| formula | symmetry | system | theory | EA [eV] |
|---|---|---|---|---|
| ordered Cd₀.₅Hg₀.₅S (100) surface | Pna2₁ | slab thickness = 7.2 Å | PBEsol | 4.62 |
| Ag₂BiPSr₂ (11-20) surface | P3m1 | slab thickness = 6.9 Å | HISS | 2.66 |
| Zr2Pt2AlBi | I-42d | (110) surface, 11.2 Å film | HSE06 | 3.84 |
| GaHRbSb (11-20) surface | P3m1 | slab thickness = 8.7 Å | LDA | 2.61 |
| Al5PSb4 | R3m | (11-20) surface, 8.5 Å film | N12 | 3.83 |
| Na3H2I | - | (100) film, about 9 Å thick (on the ordered crystal's own axes), with Ag for the outermost Na | PBEsol+D3(BJ) | 3.49 |
| CuO₂Sc | - | (11-20) thin film, thickness ≈ 10 Å, Al substituted for the outermost Sc | HSE06 | 2.38 |
| Hg₂MgTe₃ (100) surface | Imm2 | slab thickness = 9.2 Å | LDA | 4.37 |
| Mg2BrI3 | Pm | sheet, 1 layer | r2SCAN+D3(BJ) | 2.36 |
| CsF₇HI (100) surface | P-1 | slab thickness = 10.2 Å | PBEsol | 3.12 |
| F₁₂NiV₂ | P-1 | 2D slab, N = 2 layers | HSE06 | 6.68 |
| Al₅N₆Sc (10-10) surface | P31m | slab thickness = 4.8 Å | HSE06 | 2.96 |